* diamond cubic Si [Fd-3m], S on Si's site next to interstitial C, charge +1, spin 1/2, about Cs symmetry, nucleus: Si with 1 S at 2.26 Å and 3 Si at 2.32 to 2.38 Å, 3.25 Å from the atom with the most spin, mean of 2 alike: DD-PBE0 on HSE06 geometries (remark: the isotropic part lacks core polarization) A_iso(²⁹Si) -22.9 MHz, ²⁹Si anisotropic HFCC A_aniso (A∥ = A_iso + 2A_aniso) -4.02 MHz